First-principles data

crystal  symmetry  method  mean Bader charge on scandium atoms [e]  mean Bader charge on silver atoms [e]  mean Bader charge on gallium atoms [e]
ScAgGa  Imm2  r²SCAN  1.56  -0.98  -0.57